Computed values

## Cl as an interstitial at the interface of SiO2 on Si(111), abrupt model, 0.49×10¹⁴ per cm²
DFT (r2SCAN) results
remark: another sort of site lies lower; an idealized interface; this method failed its lab check
interface segregation energy E_seg with respect to bulk Si: -2.43 eV